Task: estimate the r²SCAN+D3(BJ) result for C4H16Cl6N2Pt [Immm] (remark: doubtful).
Answer: electron effective mass 1.71 m_e

Task: estimate the mBJ result for In₂AlSb₃ [Imm2, #44].
Answer: electron effective mass 0.06 m_e